Calculated properties

GGA-PBEsol predicts that Si(111) terminated with 2/3 F and 1/3 H (remark: counted from the hydrogen-terminated face) has a change in surface stress of -0.193 N/m.
PET-MAD, by classical dynamics predicts that lead cadmium fluoride (Pb2CdF6) (Immm) (element: F, temperature: 800, vacancies: 0) has a base-10 logarithm of the tracer self-diffusion coefficient of fluorine (or an upper bound on it) in the perfect lattice at 800 K, from molecular dynamics with a universal machine-learning potential of -4.99 cm²/s, a log10 of the F-ion conductivity (or its upper bound) at 800 K in the defect-free crystal from MD with a universal machine-learning potential of 0.28 S/cm and an activation energy for F diffusion in the perfect crystal from MD with a universal potential of 0.33 eV.
r²SCAN gives the (001) facet of cesium iridium silicide (CsIr2Si2) (I4/mmm) a work function φ of 1.01 eV.
PBEsol predicts that Al2O3: α-Al2O3 with 1 C and 2 Ga added, and 1 Al and 1 O removed, in charge state −1, structure 66447d has a relative energy (starting structure = 0) of -1.58 eV.